* clean TiN(100), reaction Si(nBu)(OH)3 → C4H11O3Si* + H* (by O-H scission, with the H going to the surface's N; Si(nBu)(OH)3 = butyltrihydroxysilane), 1.16 nm² supercell, gas pressure 10 Pa: transition-state theory on r2SCAN+rVV10 (remark: this method missed its lab check on sticking probabilities; the product can fall back, so it assumes a further step that takes 1 s) log10(r_net / s⁻¹) per site at 150 °C, competing reactions neglected 1.0, log10(r_net / s⁻¹) per site at 250 °C, competing reactions neglected 1.1, log10(r_net / s⁻¹) per site at 350 °C, competing reactions neglected 0.6, log10(r_net / s⁻¹) per site at 450 °C, competing reactions neglected -1.5